Computed values

a-HfO₂ slab with 6.7 surface OH per nm², reaction SiMe2(nOct)(NMe2) → SiMe2(nOct)* + NMe2* (SiMe2(nOct)(NMe2) = (dimethylamino)dimethyl(octyl)silane), surface cell area 2.39 nm² by optB88-vdW//r2SCAN+rVV10 (remark: r2SCAN+rVV10 missed its lab check on barriers; includes a rearrangement of the surface; one patch of a glass that a learned potential made) → E_a from the adsorbed state 1.53 eV
bare TiN(100), reaction C6H5S* + H2 → PhSH + H* at a full inhibitor layer of benzenethiol (bound by PhSH → C6H5S* + ½ H2; 2.8 per nm²), 1.78 nm² cell by rev-vdW-DF2//r2SCAN+rVV10 (remark: r2SCAN+rVV10 missed its lab check on layers' densities and losses) → E_a from the adsorbed state 0.93 eV, E_TS − E(separated reactants) 0.79 eV, reaction energy to the adsorbed products, relative to the separated reactants 0.70 eV